Q: What does rev-vdW-DF2 give for Ta((CH3)3CN)(NH)* → Ta(NH)* + (CH3)3CN* on the N-terminated ε-TaN(10-11) surface (remark: the saddle has no imaginary mode on a rigid slab)?
A: The Ta-N distance in the transition state (breaking bond) is 3.05 Å, the net Bader charge on the adsorbate in the transition state is -0.26 e and the zero-point correction to the forward barrier is -0.02 eV.